Simulation summary

Calculations on a 3-atom Bi cluster on β-Si3N4(10-10) with 4.5 NH2 and 4.5 NH per nm² (lowest form found, unreacted with the surface) with PBEsol (remark: the same calculation in r2SCAN+rVV10 missed its lab check; may include a change of the surface itself) yield an energy required to detach a single atom from the cluster onto the bare surface as an isolated adatom of 2.63 eV.